Simulation summary

| Crystal | System | Method | Remark | Fermi level above the 4H-SiC VBM at which charge states +4 and +2 have equal formation energy [eV] | Fermi level above the 4H-SiC VBM at which charge states +3 and +2 have equal formation energy [eV] |
|---|---|---|---|---|---|
| an O vacancy with added 2 H near the interface of SiO2 on the polar faces of 4H-SiC | 0.9 Å into the amorphous SiO2 from interface 1, the Si face, (0001), of 4H-SiC against SiO2 | TASK | one site in one model; one charge is only metastable; the passivant doesn't stay bonded at the defect; the same calculation in HSE06 missed its lab check | -0.99 | -2.11 |